{"formula": "hexagonal NbSe", "sg": "P6_3/mmc", "xc": "PET-OMAD-S (machine-learned potential)", "K_0 [GPa]": 159}
{"formula": "triclinic C10H14MgN4O8", "sg": "P-1", "case": "under biaxial strain of +1.5% in the (001) plane", "xc": "HSE06+D3", "calculated minimum direct band gap [eV]": 4.843}